We ran r2SCAN+rVV10 on Hf3Se2S4 in No. 164 and found that its calculated band gap is 0.54 eV. We ran r²SCAN on Ba2Pt2In in No. 15 and found that its volume is 27.6 Å³/atom. We ran GGA-PBEsol on CsPt2O4 in No. 88 and found that its density is 8.24 g/cm³ and its states at Fermi level is 0.52 per eV per atom. We ran HSE on SrHg2F6 in No. 71 and found that its calculated least direct gap is 3.96 eV.